Simulation summary

compound; system; method; remark; result
F dopant at the O site of amorphous In-Ga-O with cation ratio In:Ga = 1:2; O site, originally CN = 3 with r(O–Ga) = 1.94, 1.97 Å and r(O–In) = 2.19 Å; DD-PBE0; "a learned potential made the glass; not checked against measurements; one site in one model"; reaction energy of filling the O vacancy (negative if favourable) (from ½F2, charge +2 when empty and +1 when filled, Fermi level at the conduction band minimum) -4.28 eV
F dopant at the O site of amorphous Ga-Zn-O with cation ratio Ga:Zn = 1:2; parent site O, CN = 3: Ga (1.77 Å), Zn (1.90 Å), Zn (1.96 Å); HSE06; "a learned potential made the glass; not checked against measurements; one site in one model"; "reaction energy of filling the O vacancy (negative if favourable) (from ½F2, charge 0 when empty and +1 when filled, Fermi level at the conduction band minimum) -3.75 eV; reaction energy of filling the O vacancy (negative if favourable) (from ½F2, charge +2 when empty and +1 when filled, Fermi level at the conduction band minimum) -5.33 eV"
fluorine substituting for oxygen in amorphous InGaZnO4 with a low density of 5.24 g/cm³; O site originally coordinated by two Zn at 1.99 and 2.00 Å and two In at 2.05 and 2.16 Å; HSE06 (relaxed in HSE06); "a learned potential made the glass; not checked against measurements; one site in one model; includes a lasting rearrangement of the glass"; "reaction energy of filling the O vacancy (negative if favourable) (from ½F2, charge 0 when empty and +1 when filled, Fermi level at the conduction band minimum) -4.27 eV; reaction energy of filling the O vacancy (negative if favourable) (from ½F2, charge +2 when empty and +1 when filled, Fermi level at the conduction band minimum) -4.81 eV"
Cl dopant at the O site of amorphous Ga-Zn-O with cation ratio Ga:Zn = 1:5; site average; HSE06 (relaxed in HSE06); "a learned potential made the glass; not checked against measurements"; "reaction energy of filling the O vacancy (negative if favourable) (from ½Cl2, charge 0 when empty and +1 when filled, Fermi level at the conduction band minimum) -1.76 eV; reaction energy of filling the O vacancy (negative if favourable) (from ½Cl2, charge +2 when empty and +1 when filled, Fermi level at the conduction band minimum) -2.76 eV"